Compound & Space group & Theory & Result \\
\hline
Ca$_8$IrPd$_2$ & C2/m, monoclinic & r2SCAN meta-GGA & mean Bader atomic volume of calcium 18.2 Å3; mean Bader atomic volume of iridium 60.6 Å3; mean Bader atomic volume of palladium 52.8 Å3 \\
CeHBrCl & P6$_3$mc, hexagonal & r2SCAN+rVV10 & mean Bader atomic volume of cerium 19.0 Å3; mean Bader atomic volume of hydrogen 8.0 Å3; mean Bader atomic volume of bromine 35.1 Å3; mean Bader atomic volume of chlorine 30.5 Å3 \\
MgNi$_3$B$_2$ & P6$_4$22, hexagonal & r2SCAN meta-GGA & mean Bader atomic volume of magnesium 5.4 Å3; mean Bader atomic volume of nickel 12.3 Å3; mean Bader atomic volume of boron 8.2 Å3 \\
NbV$_5$Ga$_6$ & P2/m, monoclinic & r2SCAN meta-GGA & mean Bader atomic volume of niobium 15.9 Å3; mean Bader atomic volume of vanadium 12.0 Å3; mean Bader atomic volume of gallium 16.8 Å3 \\
Ba$_2$AgSi & R3m, rhombohedral & r2SCAN+rVV10 & mean Bader atomic volume of barium 44.7 Å3; mean Bader atomic volume of silver 26.9 Å3; mean Bader atomic volume of silicon 32.3 Å3 \\
C8H10FNO4 & C2 & r2SCAN+rVV10 & mean Bader atomic volume of carbon 7.1 Å3; mean Bader atomic volume of hydrogen 4.4 Å3; mean Bader atomic volume of oxygen 17.4 Å3; mean Bader atomic volume of nitrogen 11.8 Å3; mean Bader atomic volume of fluorine 15.1 Å3 \\
Ho2Fe2O7 & Fd-3m & r2SCAN+U & mean Bader atomic volume of holmium 12.5 Å3; mean Bader atomic volume of iron 7.0 Å3; mean Bader atomic volume of oxygen 12.2 Å3 \\
Li$_2$PbSiSe$_3$S & Cm, monoclinic & r2SCAN meta-GGA & mean Bader atomic volume of lithium 4.0 Å3; mean Bader atomic volume of lead 26.5 Å3; mean Bader atomic volume of silicon 7.3 Å3; mean Bader atomic volume of selenium 36.4 Å3; mean Bader atomic volume of sulfur 32.5 Å3 \\